DFT results

anatase TiO2(001) bearing 4.7 terminal OH per nm², band of the O-H stretch of hydrogen-bonded OH bonded to Ti (the lower in wavenumber of 2 such; 2 modes per cell), 1.3 nm² cell
functional: r2SCAN+rVV10
remark: such values missed their lab check in r2SCAN+rVV10; the real surface's full reconstruction is left out
harmonic vibrational frequency of the band's lowest mode: 2946 cm⁻¹
maximum harmonic wavenumber among the band's modes: 2979 cm⁻¹